First-principles data

Q: What does DFT (PBEsol) give for C2 Ge1 Ti3 (P6₃/mmc) ((0001) plane strained biaxially by +1.6%, remaining dimensions unchanged) (remark: doubtful: the average over energy may be far from the value at the Fermi level itself, and can even change the other way)?
A: The DOS within ~0.4 eV of EF is 0.317 states/eV per atom.

Task: estimate the GFN1-xTB (tight binding) result for TiMo2SnS8 (C2/m) (+0.8% biaxial strain in the (001) plane).
Answer: DOS within ~0.4 eV of EF 0.684 states/eV per atom, elastic strain energy 0.691 meV/atom and mean in-plane stress σ∥ (positive = tensile) 0.564 GPa